1. In2CaGe2 (P-3m1, No. 164): SCAN atomic volume 25 Å^3/atom
2. VH4O2Br2 (C2/m): rMS-RPBEl (remark: not the ground state) atomic volume 17 Å^3/atom